| Compound | Symmetry | Method | Result |
|---|---|---|---|
| yttrium rhodium silicide (YRh₃Si₂) | #74 | r2SCAN+rVV10 | transport spin polarization (negative if minority spins dominate) 0.0 %; rms Fermi velocity 5.33 10⁵ m/s; lowest plasma frequency ωp along any direction 1.89 eV; electron mean free path–resistivity product λρ_0 38.2 10⁻¹⁶ Ω m²; product of bulk resistivity and mean free path along the most favourable axis 22.2 10⁻¹⁶ Ω m²; ρ × λ (worst-case axis) 61.0 10⁻¹⁶ Ω m² |
| PbPd(CO₃)₂ | #2 | r2SCAN with spin-orbit coupling | Eg (r2SCAN+SOC) 1.99 eV |
| barium scandium protactinium oxide (Ba₂ScPaO₆) | #225 | r2SCAN+rVV10 | frequency of the lowest Γ-point optical mode -106 1/cm; highest optical phonon frequency for q → 0 including the nonanalytic term 787 1/cm |
| K2Sn(BO3)2 | R-3m | r²SCAN | E_f -2.30 eV per atom |
| strontium platinum gallium germanide (Sr₂PtGaGe₂) | #187 | r2SCAN+rVV10 | mass per unit volume 6.65 g/cm3; E_hull (compound itself excluded from the hull) 34 meV/atom; cohesive energy 4.31 eV per atom; DOS at the Fermi level 0.32 per eV per atom |
| sodium copper silicide (NaCu₂Si) | #166 | r²SCAN | E_f -0.07 eV per atom |
| Ra-Pd-Ag-Tl compound Ra₃Pd₂Ag₃Tl | #189 | r²SCAN | mass per unit volume 8.95 g/cm3; cohesive energy 2.84 eV per atom; DOS at the Fermi level 0.271 per eV per atom |
| magnesium indium sulfide (MgIn₂S₄) | #82 | r2SCAN, averaged at 300 K | avg. mh* 1.53 m_e |
| Cs₂GeF₆ | #225 | HSE | computed smallest valence-to-conduction band separation at the same k-point 8.74 eV |
| Sr3ThN3H | Pm-3m | HSE | E_f -0.92 eV per atom |
| PbSnOF2 | C2/m | r2SCAN+rVV10 | mass per unit volume 6.76 g/cm3; E_hull (compound itself excluded from the hull) 99 meV/atom; cohesive energy 4.28 eV per atom |
| Li-La-Pd-Ga compound Li₆LaPd₈Ga₂ | #139 | a learned potential, at 300 K with vibrations, on a structure that the potential relaxed and DFT didn't | volume at room temperature from a machine-learned potential including vibrational effects 14.95 Å³ per atom |